First-principles data

| crystal | theory | remark | d_min(Al_ads-Al_surf) [Å] | minimum adsorbate–surface Cl–Al distance [Å] | max. Al-Cl bond length (adsorbate) [Å] |
|---|---|---|---|---|---|
| AlCl₄ adspecies on the Al termination of NiAl(100) | rev-vdW-DF2 | some starts fell apart, so it may be short-lived | 2.63 | 2.28 | 2.55 |